Simulation summary

Crystal & Symmetry & Functional & Result \\
\hline
CdHg$_{2}$Te$_{3}$ & Cc, No. 9 & HSE & free path beyond which half of the heat is carried at 300 K by the Boltzmann equation in HSE06 91.2 nm; share of the heat-carrying phonons' scattering that is by four-phonon collisions at 300 K by the Boltzmann equation in HSE06 35.2 % \\
iron monoxide & C2/c, No. 15 & HSE & free path beyond which half of the heat is carried at 300 K by the Boltzmann equation in HSE06 15.6 nm; share of the heat-carrying phonons' scattering that is by four-phonon collisions at 300 K by the Boltzmann equation in HSE06 8.1 % \\
NiWO4 & P2/c & HSE & free path beyond which half of the heat is carried at 300 K by the Boltzmann equation in HSE06 30.1 nm; share of the heat-carrying phonons' scattering that is by four-phonon collisions at 300 K by the Boltzmann equation in HSE06 3.9 % \\
Sc2InN & P63/mmc & HSE & free path beyond which half of the heat is carried at 300 K by the Boltzmann equation in HSE06 28.1 nm; share of the heat-carrying phonons' scattering that is by four-phonon collisions at 300 K by the Boltzmann equation in HSE06 9.6 % \\
Sc2GaTe & Cmcm & HSE & free path beyond which half of the heat is carried at 300 K by the Boltzmann equation in HSE06 28.2 nm; share of the heat-carrying phonons' scattering that is by four-phonon collisions in HSE06 at 300 K 9.5 % \\
CuF$_{4}$Sr & I4/mcm, No. 140 & HSE & free path beyond which half of the heat is carried at 300 K by the Boltzmann equation in HSE06 27.6 nm; share of the heat-carrying phonons' scattering that is by four-phonon collisions at 300 K by the Boltzmann equation in HSE06 13.0 % \\
MoN$_{4}$Sc$_{3}$ & P2/c, No. 13 & HSE & free path beyond which half of the heat is carried at 300 K by the Boltzmann equation in HSE06 46.7 nm; share of the heat-carrying phonons' scattering that is by four-phonon collisions at 300 K by the Boltzmann equation in HSE06 8.1 %; share of the lattice thermal conductivity in HSE06 at 300 K that is left in grains of 50 nm 52.4 % \\
Ba3Ta4O12 & Im-3m & HSE & free path beyond which half of the heat is carried at 300 K by the Boltzmann equation in HSE06 31.8 nm; share of the heat-carrying phonons' scattering that is by four-phonon collisions at 300 K by the Boltzmann equation in HSE06 3.5 % \\